Calculated properties

When the (001) orthorhombic Cs₂MnSnTe₄ surface in Fddd (19.0 Å thick layer) is calculated with PBEsol, the E_vac − E_CBM is 3.6 eV.
When the (100) surface of Bi2O2Se in C2/c (12.4 Å film) is calculated with HISS+SOC, the E_vac − E_CBM is 3.0 eV.
We ran r²SCAN+rVV10 on the (010) surface of Mg2C3 in C2/m (11.6 Å film) and found that its E_vac − E_CBM is 2.3 eV.
We ran HSE06 on the (101̄0) trigonal PbAl₂ZrO₆ surface in P3̄m1 (6.0 Å thick layer) and found that its E_vac − E_CBM is 2.6 eV.
We ran PBEsol+D3(BJ) on the (11-20) surface of Ca2MgS3 in P-3m1 (9.7 Å film) and found that its E_vac − E_CBM is 2.5 eV.
When the (112̄0) trigonal TlCoBiCl₆ surface in P312 (6.7 Å thick layer) is calculated with PBEsol, the E_vac − E_CBM is 5.3 eV.
We ran mBEEF on the (100) surface of NaLaTiO4 in P4/nmm (9.4 Å film) and found that its E_vac − E_CBM is 2.2 eV.
We ran r2SCAN on the (001) monoclinic ScBiO₃ surface in P2₁/c (11.3 Å thick layer) and found that its E_vac − E_CBM is 2.3 eV.
We ran HSE12 on the (112̄0) rhombohedral Na₄AgI₅ surface in R3̄m (4.5 Å thick layer) and found that its E_vac − E_CBM is 2.2 eV.
We ran TASK on the (100) monoclinic GeSi₂ surface in P2₁/m (11.0-Å-thick slab passivated with hydrogen) and found that its E_vac − E_CBM is 3.3 eV.
We ran r2SCAN on the (110) cubic Rb₂PtH₆ surface in Fm3̄m (8.9 Å thick layer) and found that its E_vac − E_CBM is 1.4 eV.
We ran HSE06 on the (100) monoclinic YAgS₂ surface in P2/m (13.0 Å thick layer) and found that its E_vac − E_CBM is 2.4 eV.
We ran HSE06 on the (111) antifluorite K₂Po surface (19.1 Å thick layer) and found that its E_vac − E_CBM is 1.6 eV.
We ran HSE06 on the (100) surface of SnPtO4 in Cmmm (16.3 Å film) and found that its E_vac − E_CBM is 6.9 eV.
When a (100) film of InP (about 14 Å thick, with As for the outermost P) is calculated with HISS, the E_vac − E_CBM is 3.7 eV.
When a two-dimensional structure of monoclinic B₇N₄P₃ in Cm (layer count 1) is calculated with rVV10, the E_vac − E_CBM is 3.1 eV.